DFT (LDA) run on RuRhAl₂ (P4/mmm) finished: formation energy = -0.9 eV/atom
PBE+U run on K4Mn3ZnF12 (Im-3m) finished: volume = 15 Å³/atom